According to transition-state theory with Eckart tunneling on PW6B95-D3(BJ)//ωB97X-D3(BJ), the gas-phase ligand exchange VOCl3 + SiH(CH3)3 → VH(O)Cl2 + SiCl(CH3)3 (remark: not checked against measurements) has a log10 of the high-pressure-limit rate constant (cm³ molecule⁻¹ s⁻¹) at 100 °C of -24.7, a log10 of the high-pressure-limit rate constant (cm³ molecule⁻¹ s⁻¹) at 200 °C of -22.7, a log10 of the high-pressure-limit rate constant (cm³ molecule⁻¹ s⁻¹) at 300 °C of -21.3 and a log10 of the high-pressure-limit rate constant (cm³ molecule⁻¹ s⁻¹) at 400 °C of -20.3.

At the r2SCAN + one-dimensional multiphonon theory with HSE06 coupling level, the Te_Si-Te_Si associate in diamond cubic Si in Fd-3m, cubic (net spin moment: 1 μB for charge +1, 0 μB for charge 0) (remark: depends on the cell's size; other routes probably dominate; such values missed their lab check badly, and real capture can be far faster) shows an electron capture cross-section σ_n at 300 K via direct multiphonon emission, defect charge q = +1 before capture of 6.1e-14 cm².

At the DFT-r2SCAN level, an O atom (bonded to 2 In and 1 Ga; 3.20 Å from the defect) at interstitial H (charge -1; as H on metal; nearest metals In at 1.8 Å, In at 3.1 Å, In at 3.4 Å, In at 3.5 Å and In at 3.5 Å) in amorphous In-Ga-Zn oxide (In:Ga:Zn = 4:1:1) (remark: not checked against measurements; a learned potential made the glass; usually not the lowest form at this charge; without the cell's charged background, about 0.2 eV higher per unit of positive charge; with the core hole its sign may differ) shows an initial-state ΔBE(O 1s) vs. the O mean in the defect-free film of -0.14 eV and an O 1s binding energy shift in the initial-state approximation, relative to the same atom without the defect of -0.17 eV.

According to DFT-PBEsol, the band of the bend of OH bonded to two Zn (the 3rd highest in wavenumber of 3 such; one mode per cell) at the reacting site before the step O-MoO2Cl* + H2O → O-MoO2(OH)* + HCl (earlier: MoO2Cl2 binds at O-H and loses Cl as HCl) on amorphous InGaZnO4 with 6.9 OH/nm² (supercell cross-section 1.2 nm²) (remark: not checked against measurements; one small patch, and a learned potential made the glass; rough, from few k-points) has an IR band intensity per simulation cell (sum over both field directions parallel to the surface) of 31 km/mol.

At the DFT-r2SCAN level, a Ga atom (bonded to 5 O; 3.78 Å from the defect) at an O vacancy holding one H (charge +1; as H on metal; the missing O was bonded to 1 In and 2 Ga; nearest metals Ga at 1.7 Å, In at 2.1 Å, Ga at 2.3 Å, Ga at 3.2 Å and Ga at 3.4 Å) in amorphous InGaO_x (In/Ga = 1/5) (remark: such values missed their lab check; a learned potential made the glass) shows a C_Q(⁷¹Ga) of 14.5 MHz and an asymmetry η_Q of the quadrupole coupling tensor of 0.25.

According to PBEsol on rescaled r2SCAN geometries, a freestanding (110) thin film (t = 4.8 nm) of Al2Cu in I4/mcm, tetragonal (45 atomic layers, symmetric Al termination, as-cut d_12 = 1.35 Å to the subsurface Al layer, T = 300 K, I ∥ [1-1-1]) (remark: not checked against measurements) has a G_ball/W of 49.0 G₀/nm, a Sharvin conductance per unit area of 0.788 ×10¹⁵ S/m², a ratio of ballistic conductance per cross-sectional area to that of the bulk of 0.801 and a σ/σ_bulk (same constant τ) of 0.651.

According to r2SCAN+rVV10//rev-vdW-DF2, the reaction Ir(cod)(Cp)* → Ir(cyclo[CCH2CH2CHCHCH2CH2CH])(Cp)* + H* on Ir(111) precovered with 1.2 (Cp) per nm² (1.61 nm² cell, cod: 1,5-cyclooctadiene) (remark: the same calculation in rev-vdW-DF2 missed its lab check on clean surfaces' barriers; it binds differently on the clean surface) has a transition-state energy relative to that on the clean surface, both referenced to the gas phase of 0.65 eV.

According to r2SCAN ΔSCF on r2SCAN+rVV10 geometries, a C atom (bonded to 3 H and Zn, and to Mo of the surface) of intact adsorbed ZnMe2 on bare (110)-oriented molybdenum surface (at a coverage of 0.89/nm²) (remark: not checked against measurements; at best metastable, as a reacted form is lower) has a ΔBE C 1s + φ (ref. C bonded to 3 H and Zn in gaseous ZnMe2, φ of the adsorbate-free surface) of -1.67 eV, an initial-state part of the C 1s shift (relative to C bonded to 3 H and Zn in gaseous ZnMe2, after adding the adsorbate-free surface's work function) of 1.21 eV and a final-state (screening) part of the C 1s shift (relative to C bonded to 3 H and Zn in gaseous ZnMe2, after adding the adsorbate-free surface's work function) of -2.88 eV.

At the r2SCAN on r2SCAN+rVV10 geometries level, a Cl atom (in Cl5Si2; bonded to Si; one of 5 alike) of the adsorbed product of the step O-H* + Si2Cl6 → O-Si(SiCl3)Cl2* + HCl (SiCl3 = trichlorosilyl) on amorphous Al2O3 with 7.2 OH groups/nm² (at a coverage of 0.90/nm²) (remark: one small patch, and a learned potential made the glass; the surface is metastable, as it has a lower form; the product may have lower forms) shows a Cl Bader charge (ground state) of -0.74 e, a Bader charge of Cl with the core hole (hole charge included) of 0.03 e, a ΔN_Bader of the adsorbate (core-hole state minus ground state, overestimates charge transfer) of 0.09 and a range of initial-state Cl 2p3/2 core-level shifts among like atoms (max − min) of 0.31 eV.

According to r2SCAN+rVV10, a single Mo adatom at an A step (with a square microfacet) of fcc Co(111) (remark: this method missed its lab check on metal adatoms; the adatom is metastable, as it's lower once it enters or rearranges the surface; functionals disagree on its spin) has an adsorption energy at the step foot, relative to the free atom (negative = bound) of -3.963 eV.

According to r2SCAN+rVV10, a top Zr atom (originally bonded to 6 F; already out on the surface, 6.4 Å from its lattice site) carrying 2 N2H4 on fluorinated m-ZrO2(-111) with 18.0 F/nm² (rebuilt surface geometry, in-plane cell area 1.33 nm²) (remark: includes a rearrangement of the surface; the surface has many rebuilt forms, and lower ones may exist; the surface is metastable, as it has a lower form) has a Bader charge q of the zirconium atom of 2.71 e, a total Bader charge of the ligands of 0.43 e, a Δz(Zr), outward positive of -1.25 angstrom, a shortest surface bond of the Zr atom of 2.17 angstrom and a CN of Zr to the surface (remaining bonds, excluding ligands) of 4.

According to r2SCAN on HSE06 geometries, the Si_In-H_i associate in zinc-blende InP in F-43m, cubic (charge +1, spin 1/2, about C3v symmetry, nucleus: In with 4 P at 2.55 to 2.56 Å, 6.23 Å from the atom with the most spin, mean of 3 alike) (remark: this charge is never the stable one) has a local spin population from Voronoi analysis of 0.004 electrons.

According to r2SCAN ΔSCF, a Zn atom (neighbours O at 1.91, 1.95, 2.12, 2.24 and 2.31 Å; nearest metal Zn at 2.67 Å; 3.49 Å from the defect) at an O vacancy (charge +2; the missing O was bonded to 3 In and 1 Zn; nearest metals In at 2.3 Å, In at 2.3 Å, In at 2.4 Å, Zn at 2.8 Å and Zn at 3.3 Å) in amorphous In-Ga-Zn oxide (In:Ga:Zn = 2:1:3) (remark: not checked against measurements; a learned potential made the glass; without the cell's charged background, about 0.2 eV higher per unit of positive charge) has a core-electron binding energy shift ΔCEBE of Zn 2p from the Zn mean in the defect-free film of 0.23 eV.

At the DD-PBE0 on HSE06 geometries level, La on Hf's site next to P on Si's site in HfSiO4 in I41/amd (charge +1, spin 1/2, about C2v symmetry, nucleus: Si with 4 O at 1.61 to 1.62 Å, 4.18 Å from the atom with the most spin, mean of 2 alike) (remark: the isotropic part lacks core polarization) shows a ²⁹Si isotropic hf coupling (A_xx + A_yy + A_zz)/3 of 8.66 MHz and a ²⁹Si anisotropic hyperfine parameter b (with A∥ = a + 2b) of -0.48 MHz.

According to PBE0-D3(BJ) on r2SCAN+rVV10 geometries, the reaction La-O + H2 → La-H + H-O of one molecule with one La-O bond in La2O3 (amorphous) (single typical site: bond length 2.41 Å, La under attack with 7 O neighbors, departing O with 3 La neighbors and angles to the bond of 104° and 122°) (remark: not checked against measurements; a learned potential made the glass; other bonds change too; the search is unsure in glasses with a metal; includes a lasting rearrangement of the glass) has an energy of the pre-reaction complex relative to the gas-phase molecule and the bare glass of 0.43 eV.

According to rev-vdW-DF2, the reaction Ni(CH2CHCH2)(Cp)* → Ni(CH2CHCH)(Cp)* + H* on Ni/Si-terminated NiSi(111) precovered with 5.2 Cl per nm² (cell cross-section 1.16 nm^2) (remark: this method missed its lab check on clean surfaces' barriers; the layer rearranges into a higher form than its reference, and a lower one may exist; the search may have missed a lower arrangement of the layer; the barrier may be too low, as DFT didn't follow the whole path; it binds differently on the clean surface) has a transition-state energy relative to that on the clean surface, both referenced to the gas phase of 0.67 eV.

According to PW6B95-D3(BJ)//ωB97X-D3(BJ), the gas-phase silylation Ni(CH2CHCH2)Cp + Si2Cl6 → Ni(SiCl3)Cp + SiCl3CH2CHCH2 (remark: not checked against measurements; a far lower saddle may exist) has a singlet TS enthalpy at 298 K with respect to the isolated reactants (step 1 of 2) of 113.3 kJ mol⁻¹.

At the r2SCAN+rVV10 level, the reaction C2H2(g) → C2H2* (addition to dangling bonds; one C atom bonds to each site) at two top atoms that face each other across a trough (bare C and bare C) on otherwise H-terminated diamond (110) surface (periodic surface cell, 1.07 nm²) shows a ZPE contribution to the surface reaction barrier E_a, referenced to the adsorbed reactant of -0.02 eV, a ZPE correction to the apparent activation barrier, measured from the separated reactants of 0.00 eV, a ΔZPE_ads before reaction of 0.01 eV and a zero-point energy correction to the reaction energy from the separated reactants to the product of 0.24 eV.

According to RPBE//rev-vdW-DF2, HCOOH* → COOH* + H* on Ru(10-15) at a DMPD precoverage of 1.2 nm⁻² (1.69 nm² cell, dmpd: 2,4-dimethylpentadienyl) has a transition-state energy relative to the adsorbed reactant of 0.24 eV and a reverse barrier referenced to the products adsorbed separately of 0.83 eV.

At the LAK on r2SCAN geometries level, a Zn atom (bonded to 5 O; to 4 O without the defect; 3.34 Å from the defect) at an O vacancy with one H 3.6 Å away (charge -1; as H on metal; the missing O was bonded to 2 Ga and 1 Zn; the metals nearest to the vacant site are Ga at 1.5 Å, Ga at 1.6 Å, Zn at 2.1 Å, Ga at 3.2 Å and Ga at 3.2 Å) in amorphous GaZnO_x (Ga/Zn = 2/1) (remark: such values missed their lab check; a learned potential made the glass; metals trap two of the electrons; includes a lasting rearrangement of the glass; the sign means little, as η is near 1) shows a ⁶⁷Zn quadrupolar coupling constant C_Q of 16.3 MHz.

According to DFT-r2SCAN, H segregated at the Σ5 (210)[001] symmetric tilt grain boundary in fcc Au (most energetically favourable site, 1 impurity atom per 0.76 nm²) has a solute-to-nearest-Au distance for the H solute of 1.78 angstrom, a Bader charge on the H solute atom of -0.03 e and an atomic volume of the H solute (Voronoi) of 12.9 Å³.

At the r2SCAN-D4/SMD//B3LYP-D4 level, the aqueous-phase reaction between SiF3(NHCH3) and HF forming CH3(NH2) and SiF4 (undissociated species, c = 1 mol/L, pure H2O as implicit solvent only) (remark: checked against only a few measurements; the continuum hydrates HF too weakly) shows a ΔG_rxn at 25 °C of -56.9 kJ mol⁻¹.

At the DFT-r2SCAN level, an In atom (with a share of the trapped electrons; neighbours O at 2.07, 2.10, 2.11 and 2.21 Å; nearest metal Ga at 2.61 Å; 4.79 Å from the defect) at interstitial H (charge -1; as a hydroxyl; nearest metals Ga at 2.5 Å, Ga at 2.6 Å, In at 2.8 Å, Ga at 2.8 Å and Ga at 3.6 Å) in amorphous mixed oxide of indium, gallium and zinc in the atomic proportions 1:4:1 (remark: such values missed their lab check, which had only other elements; a learned potential made the glass; metals trap two of the electrons, and in HSE06 such forms are almost never as stable as charge +1) shows a ¹¹⁵In C_Q of 257 MHz and an asymmetry η_Q of the quadrupole coupling tensor of 0.53.

At the HSE06 ΔSCF on r2SCAN+rVV10 geometries level, a Mo atom (in ClMoO2; bonded to 2 O and Cl, and to 2 O of the surface) of reacted MoO2Cl2 (split into ClMoO2 (on O and Zr) and Cl (on Zr)) on pristine monoclinic ZrO2(001) (at a coverage of 0.93/nm²) (remark: not checked against measurements; the surface is metastable, as it has a lower form; other products may be lower; less sure, as electrons probably drifted into a level that the hole pulls down; less sure for a transition metal in a compound) shows a Mo 3d5/2 BE shift relative to gas-phase MoO2Cl2 (Mo bonded to 2 O and 2 Cl) of -1.10 eV.